Calculations on Gd3CoAlS7 (P63) with r²SCAN yield an electron DOS effective mass of 4.9 m0, an effective density of states at the conduction band edge at 300 K of 2.7e+20 cm^-3, a separation between the lowest conduction band and the next one of the same spin of 0.37 eV, an energy distance to the bottom of the conduction band of opposite spin of 1.53 eV, a hole effective mass of 2.9 m0 and a density of states effective mass of holes of 1.9 m0.
With r²SCAN+U, we obtain for F₆FeTl₄ (P4/mnc) a mean atoms-in-molecules (AIM) basin volume for Tl of 29.0 Å^3, a mean atoms-in-molecules (AIM) basin volume for Fe of 9.2 Å^3 and a mean atoms-in-molecules (AIM) basin volume for F of 15.4 Å^3.
Calculations on the 237Np Mössbauer spectrum of HNpO₆Sr₂ (P1) with r²SCAN yield a δ(Np) relative to NpAl₂ of -78 mm/s, a Np quadrupole coupling constant of 114.41 mm/s, a Vzz(Np) of 58.5 ×10²¹ V/m² and an asymmetry parameter η of the Np EFG tensor of 0.92.
With r²SCAN, we obtain for ordered AgTe₀.₅Se₀.₅S (Cc) a volume of 24.5 Å³/atom.
Calculations on NiCl₂·4H₂O (P2₁/c) with r²SCAN+U+rVV10 yield a splitting between the top valence band and the next same-spin band of 0.00 eV.
With r²SCAN+U, we obtain for Ca2MnSbO6 (P21/m) a mean atoms-in-molecules (AIM) basin volume for Ca of 11.4 Å^3, a mean atoms-in-molecules (AIM) basin volume for Mn of 8.1 Å^3, a mean atoms-in-molecules (AIM) basin volume for Sb of 8.7 Å^3 and a mean atoms-in-molecules (AIM) basin volume for O of 13.0 Å^3.
With r²SCAN+rVV10, we obtain for BiCl₆InMg (P-31c) an electron DOS effective mass of 1.1 m0, an effective density of states at the conduction band edge at 300 K of 2.7e+19 cm^-3, an energy offset of the second conduction band from the first of 0.09 eV, a hole effective mass of 1.1 m0, a density of states effective mass of holes of 1.7 m0 and an effective density of states in the valence band at 300 K of 5.7e+19 cm^-3.
With r²SCAN, we obtain for Ag₅InSn (P4/mmm) a color coordinate L* of 86, a CIELAB a* of 4, a b* coordinate in CIELAB colour space of 4 and a chroma C* of 6.
Calculations on Br₈CsFe₂Tl (P-1) with r²SCAN+U+rVV10 yield an electron DOS effective mass of 15 m0, an effective density of states at the conduction band edge at 300 K of 1.4e+21 cm^-3, a separation between the lowest conduction band and the next one of the same spin of 0.00 eV, a hole effective mass of 3.7 m0, a density of states effective mass of holes of 4.5 m0 and an effective density of states in the valence band at 300 K of 2.4e+20 cm^-3.
Calculations on Cu₂ScY₂ (P4/mbm) with r²SCAN yield a σ_abs/V for a small spherical nanoparticle in water at λ = 400–700 nm of 29 μm²/μm³ and a σ_abs/V for a small spherical nanoparticle in water at λ = 700–1350 nm of 5.5 μm²/μm³.
Calculations on CuMn₅O₁₆P₄ (P2₁) with r²SCAN+U yield a theoretical hydrostatic deformation potential of the lowest direct gap (dE/d ln V) of -0.43 eV, a fractional change in magnetic moment per fractional change in volume of 0.04 and a bulk modulus (K) of 71.5 GPa.
With r²SCAN, we obtain for GaMg₂Rh₂Sc₅ (P4/mbm) an energy width ΔE of the hyperbolic window of 0.00 eV and a mean imaginary dielectric constant ε₂ due to interband transitions at wavelengths of 800 to 2500 nm of 37.
With r²SCAN, we obtain for AlGa₂Ge₂RhSc₃ (Amm2) a Re εr at 633 nm wavelength of 11 and an imaginary part of the relative permittivity at 633 nm of 20.
Calculations on Hf₂La₂O₅S₂ (I4/mmm) with r²SCAN yield an electron effective mass m* of 0.71 m0.
With r²SCAN, we obtain for GaInPd (Pnma) a number of 4s electrons per gallium atom in filled states of 1.1, an EF-referenced center of mass of the occupied Ga 4s partial DOS of -6.62 eV, a number of 4p electrons per gallium atom in filled states of 2.1 and an EF-referenced center of mass of the occupied Ga 4p partial DOS of -3.98 eV.
Calculations on AgFO₂ (P2₁) with r²SCAN+rVV10 yield a 11 component of the elastic stiffness tensor in Voigt notation of 71.3 GPa, a 12 component of the elastic stiffness tensor in Voigt notation of 31.0 GPa, a 13 component of the elastic stiffness tensor in Voigt notation of 27.1 GPa, a 22 component of the elastic stiffness tensor in Voigt notation of 41.8 GPa, a 23 component of the elastic stiffness tensor in Voigt notation of 25.5 GPa and a 33 component of the elastic stiffness tensor in Voigt notation of 39.2 GPa.
Calculations on Ca₂O₆RuZr (P2₁/c) with r²SCAN yield an average partial charge on calcium by Bader partitioning of 1.60 e, an average partial charge on zirconium by Bader partitioning of 2.60 e, an average partial charge on ruthenium by Bader partitioning of 1.88 e and an average partial charge on oxygen by Bader partitioning of -1.28 e.
Calculations on K₂Se₃Ti (C2/c) with r²SCAN+rVV10 yield a Vzz(K) of 1.68 ×10²¹ V/m², an asymmetry parameter η of the K EFG tensor of 0.36, an absolute value of the nuclear quadrupole coupling constant of potassium of 2.45 MHz, a highest K NQR frequency of 1.25 MHz, a Vzz(Ti) of -1.06 ×10²¹ V/m² and an asymmetry parameter η of the Ti EFG tensor of 0.75.
With r²SCAN, we obtain for As₂Cu₅O₁₀ (P-1) an average partial charge on copper by Bader partitioning of 1.23 e, an average partial charge on arsenic by Bader partitioning of 2.81 e and an average partial charge on oxygen by Bader partitioning of -1.18 e.
With r²SCAN, we obtain for MgPd₇Si₂ (I4/mmm) a σ_abs/V for a small spherical nanoparticle in water at λ = 400–700 nm of 19 μm²/μm³ and a σ_abs/V for a small spherical nanoparticle in water at λ = 700–1350 nm of 4.8 μm²/μm³.
Calculations on AuPaRbTe₃ (Cmcm) with r²SCAN+rVV10 yield an electron DOS effective mass of 9.7 m0, an effective density of states at the conduction band edge at 300 K of 7.6e+20 cm^-3, a separation between the lowest conduction band and the next one of the same spin of 0.00 eV, a density of states effective mass of holes of 24 m0, an effective density of states in the valence band at 300 K of 2.9e+21 cm^-3 and a splitting between the top valence band and the next same-spin band of 0.00 eV.
With r²SCAN, we obtain for Al₂C₃Nb₅ (R-3m) a PDOS(EF) of niobium 4d orbitals per eV per atom of Nb of 0.47, a PDOS(EF) of aluminum 3p orbitals per eV per atom of Al of 0.063 and a PDOS(EF) of carbon 2p orbitals per eV per atom of C of 0.11.
With r²SCAN with spin–orbit coupling, we obtain for NbTa₂Ti (F-43m) an orbital moment per Ti atom (M ∥ a) of -0.065 μ_B and an orbital moment per Nb atom (M ∥ a) of 0.009 μ_B.
With r²SCAN+U, we obtain for Rb2UBr6 (P21/c) a modulus of the U atomic spin moment with SO coupling of 1.84 μ_B and a net spin magnetic moment including spin–orbit interaction of 1.90 μB per formula unit.